Simulation summary

DFT-HSE06 predicts that KAlSbH (R3m) (-2% biaxial strain parallel to (0001)) has a calculated band gap of 2.30 eV.